When tetragonal bismuth copper oxytelluride (BiCuOTe) [No. 129] (compare: mixture) is calculated with RPBE against the same mixture, the RPBE formation energy with respect to the mixture of competing phases is 26 meV per atom.